Simulation summary

Compound, Space group, System, Functional, Result
orthorhombic CaTaNbO4, Pmc21, -, r2SCAN meta-GGA, calculated density 7.14 g/cc; E_hull (compound itself excluded from the hull) 40 meV atom⁻¹; crystal binding energy relative to isolated atoms 6.85 eV per atom
rhombohedral Na4F, R-3m, spin-orbit: if heavy, "phonons alone in r²SCAN, at 300 K", "ρph(300 K) from r2SCAN with any SOC correction 4.69 μΩ·cm; electron λ_mfp (300 K, r2SCAN, any SOC correction applied) 41.1 nm"